Computed values

PBE0-D3(BJ)//ωB97X-D3(BJ) run on gas-phase abstraction MoH2(EtCp)2 + OH → MoH2(cyclo[C(CHCH3)CHCHCHCH])(EtCp) + H2O (remark: the same calculation in ωB97M-V missed its lab check on activation energies) finished: activation enthalpy at 298 K (from separated reactants, doublet path) = -53.2 kJ/mol
r2SCAN+rVV10//rev-vdW-DF2 run on the reaction Mo((CH3)3CN)2(N(CH3)2)2* → Mo((CH3)3CN)(N(CH3)2)2* + (CH3)3CN* on Mo(110) precovered with 4.6 CO per nm², 1.75 nm² cell (remark: the same calculation in rev-vdW-DF2 missed its lab check on clean surfaces' barriers) finished: activation barrier from the adsorbed reactant = 0.64 eV, energy of the transition state less that on the clean surface, both relative to the gas = 0.35 eV
r2SCAN on r2SCAN+rVV10 geometries run on amorphous Zn2SiO4 network, reaction Si-O + NH3 → Si-NH2 + H-O of one molecule with one Si-O bond, one representative site: d(Si–O) = 1.61 Å, attacked Si neighbors 4 O, leaving O neighbors 1 Si + 2 Zn, ∠Si–O–X = 108°, 143° from this bond (remark: barely checked against measurements; a learned potential made the glass; other bonds change too; probably about 0.2 eV too low, to judge by coupled cluster on molecules; the search is unsure in glasses with a metal; includes the molecule's move from another atom, where it may react more easily; the attacked bond doesn't fully break) finished: activation barrier (from the molecule's lowest state beside the bond) = 1.76 eV
HSE06 on r2SCAN geometries run on amorphous In-Ga-Zn oxide (In:Ga:Zn = 1:1:2), In atom (bonded to 6 O; 3.93 Å from the defect) at an O vacancy (charge 0; the missing O was bonded to 1 Ga and 2 Zn; nearest metals Zn at 1.6 Å, Ga at 1.6 Å, Zn at 2.1 Å, Zn at 3.3 Å and Ga at 3.3 Å) (remark: such values missed their lab check, which had only other elements; a learned potential made the glass; includes a lasting rearrangement of the glass; the sign means little, as η is near 1) finished: quadrupole coupling C_Q of ¹¹⁵In = -147 MHz
ωB97M-V/C-PCM//B3LYP-D4 run on the aqueous cleavage of the Si-Si bond of SiHF-Si on an edge of a ten-atom cage cut from silicon and capped with H, as on a (100) face (a cluster model of silicon) by HF with H3O⁺, 3 further explicit waters, etchant at 1 mol/L, its parts already together, associative path (remark: this method missed its lab check; the change with temperature is unreliable; B3LYP-D4 and ωB97M-V disagree, so the saddle may be misplaced) finished: log10 of the Eyring rate per bond in s⁻¹ (80 °C, 1 mol/L of preassociated etchant) = -6.7
a mean-field microkinetic model on rev-vdW-DF2 (worse than guessing on published processes) run on thermal ALD of NiSi with a Ni(PF3)4 half-cycle followed by a SiH3Cl half-cycle on Ni/Si-terminated NiSi(010), axis setting b < a < c, doses: 10 Pa for 2 s then 100 Pa for 10 s, with 5 s purges (remark: this model missed its lab check; no growth of NiSi; that may be false, as this functional puts deposition too far uphill) finished: net Ni growth per cycle (100 °C) = 0.00 atoms/nm², net Si growth per cycle (100 °C) = 0.00 atoms/nm², net Ni growth per cycle (200 °C) = 0.00 atoms/nm², net Si growth per cycle (200 °C) = 0.00 atoms/nm², net Ni growth per cycle (300 °C) = 0.00 atoms/nm², net Si growth per cycle (300 °C) = 0.00 atoms/nm²
RPBE run on H at the coincidence interface of Cu(111) with N-terminated wurtzite AlN(000-1), one solute atom per 0.72 nm², matched at 13:9 surface cells, rotated by 13.9°, AlN strained by -2.2% and -2.2% (remark: not checked against measurements; an idealized interface, with no sites tried inside the AlN; the cell's two interfaces act on each other across the thin layer) finished: segregation energy from an interstitial site in bulk Cu (negative if bound) (most stable site) = -1.21 eV
rev-vdW-DF2 run on a-SiO2 surface at a coverage of 4.1 OH/nm², band of the symmetric Si-O stretch of O bonded to two Si (mixed with the rock of CH3 bonded to Si; motion of the slab's own bonds; 2 modes per cell) at the reacting site after the step O-H* + O-SiMe2(NMe2)* → (O)2SiMe2* + HNMe2 (earlier: SiMe2(NMe2)2 binds at O-H and loses NMe2 as HNMe2), 1.5 nm² surface cell (remark: not checked against measurements; one small patch, and a learned potential made the glass; the product may have lower forms; less sure, as it couples to atoms that were held) finished: infrared intensity (per cell, field normal to the surface) = 8.1 km/mol